Simulation summary

Task: estimate the HSE result for a (100)-oriented slab of LaZnSbO (roughly 8 angstroms thick, using the ordered phase's crystallographic axes, outermost antimony atoms replaced by arsenic).
Answer: ionization potential (IP) 3.21 eV

Q: What does r2SCAN+D3(BJ) give for a (110)-oriented slab of indium arsenide (≈9 Å thick, As → Sb substitution at the outermost As sites)?
A: The computed direct gap E_g,dir is 0.852 eV.